{"formula": "process HfHCl3(g) + e⁻ → HfCl3(g) + H⁺(g) + 2e⁻", "xc": "PBE0-D3(BJ)//ωB97X-D3(BJ)", "remark": "not checked against measurements", "thermodynamic energy threshold E_thr at 0 K [eV]": 16.77}
{"formula": "hydroxylated (0001) surface of α-Al2O3 with a bridging OH density of 15.3 nm⁻²", "case": "Cl atom (bonded to Al; accepting 2 H bonds from O; one of 2 alike) of intact adsorbed AlMeCl2, θ = 0.73 nm⁻²", "xc": "HSE06 ΔSCF on r2SCAN+rVV10 geometries", "remark": "not checked against measurements", "core-level Cl 2p3/2 binding-energy shift (relative to Cl bonded to Al in gaseous AlMeCl2) [eV]": -2.52}
{"formula": "Mo(C6H6)2 adsorbed on TiN(111) whose next N layer is made up entirely of O, with one H per three O, attached to O", "case": "coverage 1.08 × 10¹⁴ cm⁻², molecular state", "xc": "rev-vdW-DF2", "remark": "not checked against measurements; an idealized termination", "adsorbate binding energy E_b (more negative = stronger binding) [eV]": -0.89}
{"formula": "bare (110) face of tungsten", "case": "full inhibitor layer of hexamethyldisilazane (bound by SiMe3(NHSiMe3) → Si2C6H18N* + ½ H2), surface cell area 1.48 nm², 2.0 molecules nm⁻²", "xc": "r2SCAN+rVV10", "remark": "a molecule has in effect broken; other bonds change too", "largest pinhole diameter after desorption of the least strongly bound molecule [Å]": 5.4}
{"formula": "an isolated pair of neutral Li and Au atoms", "case": "lowest electronic state found, head-on collision, by centre-of-mass energy", "xc": "scalar-relativistic ωB97M-V", "remark": "not checked against measurements", "distance of closest approach at 1 eV [Å]": 1.546, "distance of closest approach at 3 eV [Å]": 1.443, "distance of closest approach at 10 eV [Å]": 1.245, "distance of closest approach at 30 eV [Å]": 1.015, "distance of closest approach at 100 eV [Å]": 0.758, "distance of closest approach at 300 eV [Å]": 0.545}
{"formula": "gas-phase abstraction Mo(N(CH3)2)4 + H → Mo(CH3NCH2)(N(CH3)2)3 + H2", "xc": "r2SCAN-D4//ωB97X-D3(BJ)", "remark": "the same calculation in ωB97M-V missed its lab check on activation energies; part of the path wasn't followed, so the barrier may be higher", "activation enthalpy at 298 K relative to the separated reactants on the doublet surface [kJ/mol]": -97.4}
{"formula": "atomic Ru adsorbed on Ru(0001) precovered with 5.9 P per nm²", "case": "1.02 nm² cell", "xc": "rev-vdW-DF2", "remark": "this method missed its lab check on clean surfaces; the surface itself rearranges", "formation energy relative to the Ru bulk phase [eV]": 0.40, "adsorption energy relative to that on the clean surface (positive = destabilized) [eV]": -0.94}
{"formula": "gas-phase reaction Ge(iPr)4 → GeH(iPr)3 + propene", "xc": "ωB97M(2)//PBE0-D3(BJ)", "remark": "not checked against measurements", "H_TS − H_reactants at 298 K, single step [kJ/mol]": 385.5}
{"formula": "Σ3 (112)[1-10] symmetric tilt CSL boundary in CsCl-type RuAl with Ru substituted by Zn", "case": "solute coverage of one atom per 0.87 nm²", "xc": "r2SCAN", "remark": "not checked against measurements; the host has moments that may be an artifact", "solute binding energy at the most stable site relative to a substitutional site in bulk RuAl, negative if bound [eV]": -0.32}
{"formula": "gaseous TiCpF3⁻", "case": "doublet, anion of: (cyclopentadienyl)trifluorotitanium", "xc": "ωB97X-D3(BJ)", "minimum F atomic spin population (Hirshfeld)": 0.02, "highest F Hirshfeld spin population": 0.04}
{"formula": "bare Si0.5Ge0.5(100) in the p(2×2) buckled-dimer reconstruction", "case": "Al atom (in C2H6Al; bonded to 2 C, and to Ge and Si of the surface) of reacted AlMe3 (split into C2H6Al (on Ge and Si) and CH3 (on Si)), θ = 0.82 nm⁻²", "xc": "r2SCAN on r2SCAN+rVV10 geometries", "remark": "one random arrangement of the alloy; other products may be lower", "atoms-in-molecules (AIM) charge on Al in the ground state [e]": 2.07, "Q_Bader of Al (final state, incl. core-hole charge) [e]": 1.13, "extra electrons in the adsorbate's Bader volumes with the core hole relative to the ground state (overestimate of charge transfer)": 1.52}
{"formula": "one F atom replacing one O atom in amorphous Ga-Zn oxide (Ga:Zn atomic ratio 2:1)", "case": "at an O site with original bond lengths of 1.83 and 1.94 Å (Ga–O) and 2.09 Å (Zn–O)", "xc": "HISS", "remark": "a learned potential made the glass; not checked against measurements; one site in one model", "(+/-) CTL below the CBM [eV]": -0.33}